Formula, Space group, Case, Theory, Remark, Result
SrCoNO2, P4/mmm, uniaxial [110] strain of +1.6%, DFT (PBEsol), doubtful, near-EF spin polarization -38.80 %; maximum local spin moment 0.372 μB
Mn2AlNbS6, R3, -, PET-OMat-S (machine-learned potential), -, volume per atom 18.2 Å3/atom
sodium hexafluorophosphate, Fm-3m, -, DFT (PBEsol), doubtful; without LO-TO splitting, highest phonon wavenumber at q = 0 (without LO–TO splitting) 802 cm-1
HfZr3TiN5, Cm, -, PET-MAD-S 1.6 (machine-learned potential), without LO-TO splitting, highest phonon wavenumber at q = 0 (without LO–TO splitting) 535 cm-1